WAlO$_{4}$ (C2/m), (110) facet, 9.7 Å film | DFT-HSE06 | avg. NN distance r$_{NN}$: 1.852 angstrom | height difference between the highest and lowest nuclei in the film: 8.600 angstrom | shortest interatomic distance: 1.811 angstrom
Hf$_{2}$S (P6$_{3}$/mmc), In at the Hf position, 1 in 16 | DFT-PBEsol | ΔE$_{sub}$: 1.1 eV
HgIn4P4S (R3m), (11-20) surface, 4.2 Å film | DFT-PBEsol | computed minimum direct band gap: 1.825 eV
W$_{3}$VS$_{7}$Se (Pm), neutral S vacancy (site 4 of 7), 24-atom cell, from the pure elements | rVV10 | E$_{f}$: 3.2 eV
URu2Si2 (C2/m, No. 12), Y_U, 1 of 6 replaced | DFT (LDA) (remark: doubtful: it includes the strain energy of another functional's geometry) | ΔE$_{sub}$: -1.9 eV
K$_{2}$SrCd$_{2}$O$_{4}$ (C2/m), (010) facet, 5.6 Å film | r2SCAN+D3(BJ)-ATM | E$_{vac}$ − E$_{VBM}$: 4.0 eV
RbGaPH (P3m1), (11-20) facet, 7.9 Å film | MS1 | conduction band minimum below the vacuum level: 1.6 eV
LaPtGe$_{2}$ (Cmcm) | DFT-r2SCAN | average volume per atom: 21 Å³/atom
Ru$_{2}$CoNi$_{2}$Al$_{5}$ (P4/mmm), neutral Ni vacancy, 40-atom cell, from the pure elements | optPBE-vdW (remark: doubtful: it includes the strain energy of another functional's geometry) | E$_{f}$: 1.4 eV
CuI$_{2}$Br (P2$_{1}$/m) | DFT-r2SCAN | harmonic mean of the directional hole effective masses: 1.385 m₀ | G$_{H}$: 8.66 GPa | isotropic Young's modulus in the Voigt–Reuss–Hill (VRH) scheme: 21.88 GPa | Poisson's ratio (Hill): 0.263 | longitudinal sound velocity v$_{l}$ (polycrystalline): 2.312 km/s | isotropic aggregate V$_{S}$: 1.310 km/s
BaSrZn$_{6}$In (P3m1) | r2SCAN+SOC | E$_{f}$: -0.2 eV per atom
CaOBr (C2/m), freestanding sheet, 1 layer | DFT (LDA) (remark: doubtful: it includes the strain energy of another functional's geometry) | E$_{f}$: -2.3 eV per atom